Simulation summary

HSE06 gives cubic cesium magnesium aluminum fluoride CsMgAlF6 (F-43m, No. 216) a calculated band-gap energy of 8.51 eV. r²SCAN gives trigonal MnBe5 intermetallic (P-3m1, No. 164) a maximum atomic magnetic moment μ_max of 2.41 μB, a Js of 0.00 T, an abs(P(EF)) of 0.0 % and a min(E_non-FM) − EFM of -44 meV per magnetic atom. PBEsol+DMFT at 600 K with a fixed double counting, paramagnetic gives tetragonal lanthanum manganese arsenide LaMn2As2 (I4/mmm, No. 139) (double counting: fixed, kelvin: 600) a DMFT spectral gap in the paramagnetic state of 0.0 eV, a largest long-lived local moment of the paramagnet along a single axis from dynamical mean-field theory of 3.4 μB and a max. local √⟨m_z²⟩ (DMFT) of 3.62 μB. r2SCANh predicts that tetragonal CsAuHg intermetallic (P4/nmm, No. 129) has a volume per atom of 35.7 A^3/atom. HSE06 gives rhombohedral Co3TlTeO8 (R-3m, No. 166) a calculated lowest direct bandgap of 3.39 eV. r2SCAN+rVV10 predicts that monoclinic Mn2PO3N (Cm, No. 8) has a volume per atom of 13.1 A^3/atom. HSE06 predicts that tetragonal Ta2OsPtSn2 intermetallic (I-42d, No. 122) has a calculated lowest direct bandgap of 1.58 eV. r²SCAN predicts that hafnium tin carbide MAX phase (P63/mmc, No. 194) has a C-p PDOS at EF of 0.016 per eV per atom of any kind. r²SCAN predicts that rhombohedral Be2Ta4C3N3 (R-3m, No. 166) has a calculated band-gap energy of 0.00 eV. r2SCANh gives triclinic cadmium pyroborate (Cd2B2O5) (P-1, No. 2) a calculated lowest direct bandgap of 4.11 eV, a density ρ of 5.18 g/cc and a decomposition energy (negative if stable) of -5 meV atom⁻¹. r²SCAN gives tetragonal lanthanum gold silicide LaAuSi (I41md, No. 109) a density ρ of 8.62 g/cc, a decomposition energy (negative if stable) of 16 meV atom⁻¹, a crystal binding energy relative to isolated atoms of 4.93 eV/atom and an electronic density of states at the Fermi level N(EF) of 0.68 per eV per atom. HSE06 with spin-orbit coupling gives monoclinic IrSbP (P21/c, No. 14) an Eg,dir − Eg (HSE06+SOC) of 0.02 eV and an Eg(HSE06) − Eg(HSE06+SOC) of 0.07 eV.